DFT (r2SCAN) run on Cd4Hg2SeTe5 in P3m1, As substituting for Te (site 5 of 5), 1 in 15 finished: substitution energy E_sub = 1.12 eV
HSE06+D3(BJ) run on AlSI in Pmn21 finished: B0 = 21 GPa
DFT (r2SCAN) run on cubic Pt7Cu in Fm-3m, gold dopant on a platinum site (AuPt) (next to 12 Pt), site fraction 1/28 finished: electronic density of states near the Fermi level (within about 0.4 eV) = 1.096 states/eV per atom
DFT (r2SCAN) run on tetragonal MgLa2Y(110) surface in P4mm, 10.4 Å thick film finished: γ_surf = 0.83 J/m^2
MACE-MPA-0 (machine-learned potential) run on tetragonal ordered Hf0.75Zr0.25Fe in P4/mmm, cobalt dopant on an iron site (CoFe) (next to 4 Hf and 4 Zr), site fraction 1/16 finished: substitution energy E_sub = -0.27 eV
r²SCAN+SOC run on tetragonal Pt2CuZn(100) surface in I4/mmm, 4.0 Å thick film finished: electronic density of states near the Fermi level (within about 0.2 eV) = 0.583 states/eV per atom
hybrid DFT (HSE06) run on tetragonal Ta5Nb4Pd(101) surface in P4/mmm, 12.8 Å thick film finished: electronic density of states near the Fermi level (within about 0.2 eV) = 0.731 states/eV per atom
PBEsol+DMFT run on monoclinic FeAuSb4(010) surface in P21/c, 12.8 Å thick film finished: largest lasting magnetic moment of any d shell in the paramagnetic regime = 0.663 μ_B, largest instantaneous d-shell moment m_inst = 1.825 μ_B, quasiparticle mass renormalization = 1.396